DFT results

r2SCAN+rVV10 gives PuBr4 (space group C2/c) a conduction-band density-of-states effective mass of 6.2 mₑ, a N_C (300 K) of 3.9e+20 cm^-3, an energy of the next same-spin conduction band above the lowest conduction band of 0.00 eV, an energy separation to the opposite-spin conduction band minimum of 1.31 eV, an effective mass of holes of 2.9 mₑ and a valence-band density-of-states effective mass of 3.1 mₑ.